Hf3Zr2Al (Cmmm)
functional: r2SCAN
ε_2^inter(0.5 eV): 80
ε_2^inter(0.75 eV): 64
ε_2^inter(1 eV): 46
ε_2^inter(1.25 eV): 40
ε_2^inter(1.5 eV): 32
ε_2^inter(2 eV): 20

Ag5ScF8 (C2)
functional: r2SCAN
electron effective mass m*: 0.54 mₑ

Ba2PdTeO6 (C2/m)
functional: HSE06
calculated smallest direct band-gap energy E_g,dir: 2.59 eV

Y2NiGa3 (P3m1)
functional: r2SCAN
ε_2^inter(0.5 eV): 42
ε_2^inter(0.75 eV): 47
ε_2^inter(1 eV): 35
ε_2^inter(1.25 eV): 27
ε_2^inter(1.5 eV): 26
ε_2^inter(2 eV): 25

Ba3Sb2 (tribarium diantimonide) (P-3m1)
functional: r2SCAN+rVV10
average volume per atom: 44.0 Å³ per atom

MgRh6SiAs3 (P-6m2)
functional: r2SCAN
electric field gradient (EFG) V_zz at magnesium nuclei: 0.02 ×10²¹ V/m²
electric field gradient (EFG) V_zz at silicon nuclei: -0.57 ×10²¹ V/m²
(V_xx − V_yy)/V_zz at the Si site: 0.00
electric field gradient (EFG) V_zz at arsenic nuclei: -7.41 ×10²¹ V/m²
(V_xx − V_yy)/V_zz at the As site: 0.84
abs(C_Q) for As: 55.7 MHz

BaLaB12 (P4/mmm)
functional: r2SCAN
perceptual lightness L*: 58
CIE a*: -8
color parameter b*: -5
chroma C*: 9

La4ZnTe3 (Cmmm)
functional: r2SCAN+rVV10
La 5d partial density of states at the Fermi level per eV per La atom: 0.69
La 4f partial density of states at the Fermi level per eV per La atom: 0.094
Zn 3d partial density of states at the Fermi level per eV per Zn atom: 0.009
Te 5s partial density of states at the Fermi level per eV per Te atom: 0.005
Te 5p partial density of states at the Fermi level per eV per Te atom: 0.071

V6Mn5Fe (Immm)
functional: r2SCAN
mean Bader basin volume V_Bader of V: 11.6 Å^3
mean Bader basin volume V_Bader of Mn: 14.9 Å^3
mean Bader basin volume V_Bader of Fe: 15.2 Å^3

GdNi4B (P6/mmm)
functional: r2SCAN
width of the energy range where the principal components of Re ε differ in sign: 0.00 eV
mean imaginary part of the interband dielectric function from 800 to 2500 nm: 46

Sc2SiAs (Cmcm)
functional: r2SCAN
Sc 3d partial density of states at the Fermi level per eV per Sc atom: 0.44
Si 3p partial density of states at the Fermi level per eV per Si atom: 0.19
As 4s partial density of states at the Fermi level per eV per As atom: 0.001
As 4p partial density of states at the Fermi level per eV per As atom: 0.059

CaMg2SbN (P4/mmm)
functional: r2SCAN
distance to the convex hull: 85 meV per atom
cohesive energy: 3.48 eV atom⁻¹
crystallographic density D_x: 4.02 g/cm3
spin-orbit-corrected formation energy per atom: -0.911 eV atom⁻¹